Computed values

MgAlON [Pca21, orthorhombic] by r2SCAN meta-GGA -> Al 3p electron count per atom (filled states) 0.8, Al 3p-band center vs. VBM (occupied states) -3.08 eV, O 2p electron count per atom (filled states) 5.4, O 2p-band center vs. VBM (occupied states) -3.50 eV, N 2p electron count per atom (filled states) 4.7, N 2p-band center vs. VBM (occupied states) -1.67 eV
Ba2PtSe [R-3m] by r2SCAN meta-GGA -> r2SCAN gap without SOC 1.82 eV
Y2Co2Ge3 [Cmcm] by r2SCAN meta-GGA -> N(EF) 0.29 per eV per atom
FrAuTl2 [Cmcm, orthorhombic] by r2SCAN meta-GGA -> N(EF) 0.67 per eV per atom
CaIn2HfO6 [R3, rhombohedral] by r2SCAN meta-GGA -> cell volume per atom 13 A^3/atom
RbNaCe2S4 [Imma] by HSE06 hybrid DFT -> calculated bandgap 2.5 eV
CsCuRhF6 [Imma, orthorhombic] by r2SCAN+U -> cell volume per atom 16 A^3/atom
RbAgTcCl6 [P-31c, trigonal] by r2SCAN+rVV10 -> Tc–Cl nearest-neighbor distance 2.36 Å, Ag–Cl nearest-neighbor distance 2.73 Å, Rb–Cl nearest-neighbor distance 3.22 Å
pyrite-type ZnSe2 [Pa-3, cubic] by r2SCAN meta-GGA -> conduction-band density-of-states effective mass 1.9 m0, effective density of states for electrons at room temperature 6.5e+19 cm⁻³, E_CB2 − E_CB1 0.35 eV, mh 0.44 m0, m*_DOS,h 1.6 m0, effective valence band density of states (300 K) 5.1e+19 cm⁻³
NiCoV4O12 [P1] by r2SCAN+U shifted to the HSE06 gap -> direct absorption edge (α = 1 μm⁻¹) 3.31 eV, calculated offset of the absorption onset above the band gap 0.11 eV, direct absorption edge (α = 10 μm⁻¹) 3.83 eV, α_dir(589 nm) 0.00 per μm, theoretical maximum power conversion efficiency of a 0.5 μm thick solar cell from direct absorption 2.2 %
W2RuIr [Pmma, orthorhombic] by r2SCAN meta-GGA -> W 5d PDOS at EF (states/eV/W atom) 0.63, Ru 4d PDOS at EF (states/eV/Ru atom) 0.87, Ir 5d PDOS at EF (states/eV/Ir atom) 0.49
La2MgNi4Sn3 [P-4m2, tetragonal] by r2SCAN meta-GGA -> electric field gradient Vzz at La 3.84 ×10²¹ V/m², η of the EFG at La 0.92, La quadrupolar coupling constant CQ (absolute value) 19.1 MHz, position of the highest-frequency peak in the lanthanum NQR spectrum 3.73 MHz, electric field gradient Vzz at Mg 1.14 ×10²¹ V/m², η of the EFG at Mg 0.00